Crystal & Space group & Case & Functional & Remark & Result \\
\hline
CuAu & P4/mmm & (100) antiphase boundary, R = 1/2[011] & LDA on r²SCAN geometries & the same calculation in r2SCAN missed its lab check & planar fault energy 82.2 mJ/m² \\
Cu (copper) & Fm$\bar{3}$m & four-layer hexagonal inclusion on (111), two-interface total & RPBE on r²SCAN geometries & not checked against measurements & planar fault energy 82.6 mJ/m² \\
GaP (gallium phosphide) & F$\bar{4}$3m & ISF lying in the (111) plane, ε$_{zz}$ = −3% (z ∥ plane normal), enthalpy at the corresponding fixed σ$_{zz}$ & PBEsol on r²SCAN geometries & not checked against measurements & planar fault energy 59.6 mJ/m² \\
Ru & P63/mmc & I2 stacking fault on (0001), in a short supercell & RPBE on r²SCAN geometries & the same calculation in r2SCAN missed its lab check on alloys & planar fault energy 582 mJ/m² \\
Be (beryllium) & P6$_{3}$/mmc & (0001) lamella of four cubic-stacked layers, two-interface total & r2SCAN & not checked against measurements & planar fault energy 1145 mJ/m²; unrelaxed fault energy 1214 mJ/m² \\
Hf (hafnium) & P6$_{3}$/mmc & I$_{1}$ stacking fault on (0001), 2% biaxial compressive strain in the plane & LDA on r²SCAN geometries & not checked against measurements & planar fault energy 198 mJ/m² \\
SiC (silicon carbide) & F$\bar{4}$3m & ISF lying in the (111) plane, ε$_{zz}$ = −3% (z ∥ plane normal), enthalpy at the corresponding fixed σ$_{zz}$ & PBEsol on r²SCAN geometries & not checked against measurements & planar fault energy 24.5 mJ/m² \\
AlAs (aluminum arsenide) & F$\bar{4}$3m & ISF lying in the (111) plane, electron concentration 10×10²⁰ cm⁻³ & LDA on r²SCAN geometries & not checked against measurements & planar fault energy 46.6 mJ/m² \\
TaC & Fm-3m & coherent twin boundary through the cations on (111) & LDA on r²SCAN geometries & not checked against measurements & planar fault energy 197 mJ/m² \\
Pd & Fm-3m & coherent twin boundary on (111), under 2% tensile biaxial strain in the plane & r2SCAN & not checked against measurements & planar fault energy 89.1 mJ/m² \\
Ag (silver) & Fm$\bar{3}$m & four-layer hexagonal inclusion on (111), two-interface total & r2SCAN & not checked against measurements & planar fault energy 37.4 mJ/m²; unrelaxed fault energy 38.4 mJ/m² \\
BeO (beryllium oxide) & P6$_{3}$mc & twin-like I3 (T2) stacking fault on (0001) planes & r2SCAN & not checked against measurements & planar fault energy 72.8 mJ/m²; unrelaxed fault energy 74.6 mJ/m² \\
Ni$_{3}$Ga & Pm$\bar{3}$m & SESF on the (111) plane, two-layer fault, R = 1/3[$\bar{1}$$\bar{1}$2] per layer & LDA on r²SCAN geometries & the same calculation in r2SCAN missed its lab check & planar fault energy 97.7 mJ/m² \\
AlSb (aluminum antimonide) & F$\bar{4}$3m & coherent twin interface on the (111) plane, rotation-type twin, biaxially compressed by 2% in the fault plane & HSE06 on r²SCAN geometries & not checked against measurements & planar fault energy 7.5 mJ/m² \\
Al$_{3}$Sc (scandium trialuminide) & Pm$\bar{3}$m & (111) antiphase boundary, R = 1/2[1$\bar{1}$0] & LDA on r²SCAN geometries & the same calculation in r2SCAN missed its lab check & planar fault energy 609 mJ/m² \\
ZnSe (zinc selenide) & F$\bar{4}$3m & coherent twin interface on the (111) plane, rotation twin, with 10×10²⁰ mobile holes per cubic centimetre & LDA on r²SCAN geometries & not checked against measurements & planar fault energy 11.9 mJ/m² \\
ZnO (zinc oxide) & P6$_{3}$mc & I$_{1}$ stacking fault on (0001), electron concentration 2×10²⁰ cm⁻³ & r2SCAN & not checked against measurements & planar fault energy 33.0 mJ/m² \\
Pt (platinum) & Fm$\bar{3}$m & ISF lying in the (111) plane, in-plane biaxial strain of +2% (positive = tensile) & LDA on r²SCAN geometries & not checked against measurements & planar fault energy 401 mJ/m² \\
InAs (indium arsenide) & F$\bar{4}$3m & ISF lying in the (111) plane, p = 2×10²⁰ cm⁻³ & LDA on r²SCAN geometries & not checked against measurements & planar fault energy 34.9 mJ/m² \\
CoAl (cobalt aluminide) & Pm$\bar{3}$m & (110) antiphase boundary, fault vector 1/2[1$\bar{1}$1], laterally relaxed away from the ideal geometry, at 3% compression along the fault normal, work against the constant normal stress included & PBEsol on r²SCAN geometries & the same calculation in r2SCAN missed its lab check & planar fault energy 1292 mJ/m² \\
TiAl (titanium aluminide) & P4/mmm & coherent twin interface on the (111) plane, 3% tensile strain normal to the plane, including the work done against the constant normal stress & RPBE on r²SCAN geometries & not checked against measurements & planar fault energy 80.5 mJ/m² \\
GaSb (gallium antimonide) & F$\bar{4}$3m & (110) antiphase boundary, ε$_{zz}$ = −3% (z ∥ plane normal), enthalpy at the corresponding fixed σ$_{zz}$ & PBEsol on r²SCAN geometries & not checked against measurements & planar fault energy 178 mJ/m² \\
intrinsic (111) fault in a sphalerite-structure Ga$_{0.5}$Al$_{0.5}$P random alloy & - & no solute enrichment or depletion & HSE06 on r²SCAN geometries & the same calculation in r2SCAN missed its lab check & fault energy per unit area 29.0 mJ/m² \\
Zr & P63/mmc & I1 stacking fault on (0001), under 2% tensile biaxial strain in the plane & PBEsol on r²SCAN geometries & not checked against measurements & planar fault energy 160 mJ/m² \\